Al(N(CH₃)₂)Cl₂ adsorbate on NiAl(100) with Al termination was studied in rev-vdW-DF2 (remark: this method missed its lab check on binding energies), where its free energy of adsorption with harmonic vibrational contributions at 200 °C and 10 Pa equals -1.65 eV, its free energy of adsorption with harmonic vibrational contributions at 300 °C and 10 Pa equals -1.36 eV and its free energy of adsorption with harmonic vibrational contributions at 400 °C and 10 Pa equals -1.08 eV.